{"compound": "Al1 Ti2 (10-10)", "space_group": "P-62m, no. 189", "system": "13.0 Å film", "method": "hybrid DFT (HSE06)", "remark": "doubtful: it includes the strain energy of another functional's geometry", "surface energy [J/m²]": 1.91}
{"compound": "Ba1 In2 Pd1 Pt1 (100)", "space_group": "P4/nmm, no. 129", "system": "4.7 Å film", "method": "r2SCAN+SOC", "remark": "doubtful: it includes the strain energy of another functional's geometry", "surface energy [J/m²]": 0.72}
{"compound": "Ag2 Ga1 Pd1 Y4 (10-10)", "space_group": "R-3m, no. 166", "system": "4.3 Å film", "method": "DFT (r2SCAN)", "surface energy [J/m²]": 1.20}
{"compound": "Au1 La1 Si1 (11-20)", "space_group": "P-6m2, no. 187", "system": "10.8 Å film", "method": "DFT-PBEsol", "surface energy [J/m²]": 1.36}
{"compound": "Bi1 Cl1 O2 Sr1 (010)", "space_group": "P21/m, no. 11", "system": "4.2 Å film", "method": "hybrid DFT (HSE06)", "surface energy [J/m²]": 0.41}
{"compound": "Au1 Zn5 (010)", "space_group": "P21/m, no. 11", "system": "4.0 Å film", "method": "PET-MAD-S 1.6 (machine-learned potential)", "remark": "doubtful", "surface energy [J/m²]": 1.00}
{"compound": "As1 Sb2 Sn3 (100)", "space_group": "I4/mmm, no. 139", "system": "8.5 Å film", "method": "hybrid DFT (HSE06)", "remark": "doubtful: it includes the strain energy of another functional's geometry", "surface energy [J/m²]": 0.33}
{"compound": "Ca1 In1 Mg1 (100)", "space_group": "Pnma, no. 62", "system": "7.7 Å film", "method": "AM05", "surface energy [J/m²]": 0.86}